Computed values

r2SCAN on HSE06 geometries predicts that a Ni substitutional on Ti in anatase (O₂Ti) (charge -2, spin 1, about D2d symmetry, nucleus: Ni with 6 O at 2.01 to 2.09 Å, part of the defect and with the most spin) (remark: transition-metal guests' couplings missed their lab check; the orbital term is left out, and may be large) has a ⁶¹Ni anisotropic hyperfine interaction constant b (A∥ = a + 2b) of 0.18 MHz. r2SCAN on HSE06 geometries gives a Ni substitutional on La in hexagonal La₂O₃ (charge -1, spin 1, about C3v symmetry, nucleus: Ni with 4 O at 2.00 to 2.03 Å, part of the defect and with the most spin) (remark: transition-metal guests' couplings missed their lab check; the orbital term is left out, and may be large) a ⁶¹Ni anisotropic hyperfine interaction constant b (A∥ = a + 2b) of 1.44 MHz.